Computed values

α-cristobalite SiO2(101) with 4.9 single silanols per nm², reaction O-WF3(OH)2* + H2O → O-WF2(OH)3* + HF (co-reactant's ligand exchange; following O-H* + WF6 → O-WF5* + HF and then O-WF5* + H2O → O-WF4(OH)* + HF and then O-WF4(OH)* + H2O → O-WF3(OH)2* + HF; the grafted W is bonded to one O of the surface), 1.63 nm² cell
functional: rev-vdW-DF2//r2SCAN+rVV10
remark: not checked against measurements
energy change on reactant adsorption (adsorbed minus separated): -0.80 eV
final-state energy with the by-product desorbed, referenced to the isolated reactants: 0.37 eV
E$_{rxn}$ at the preferred site among those considered (non-interacting reactants to non-interacting products): 0.31 eV
ΔE (separated reactants → adsorbed products, before desorption): -0.21 eV
desorption energy E$_{des}$ of the gaseous product: 0.58 eV

H-terminated Ge(100)-(2×1) with one H per dimer atom, reaction Ge-H* + SiCl4 → Ge-Cl* + SiHCl3 (ligand's swap with surface hydrogen), lateral cell area of 1.28 nm²
functional: ωB97M-V//r2SCAN+rVV10 with a CCSD(T) cluster correction
remark: not checked against measurements
energy of adsorption before reaction, with negative values for bound states: -0.43 eV
energy change on going from the separated reactants to the separated products: 0.10 eV
reaction energy ΔE, separated reactants → adsorbed products (before desorption): -0.27 eV
E$_{des}$ of the gaseous product: 0.37 eV

Si(111), with one H on each top Si atom, etch step (*Si)SiBr3 + HBr(g) → *SiH + SiBr4(g) (HBr breaking the last Si-Si back bond; once the site has reacted with 2 HBr), 1.15 nm² cell
functional: RPBE//r2SCAN+rVV10
remark: not checked against measurements
energy change on adsorption of the intact reactant (negative if bound): 0.03 eV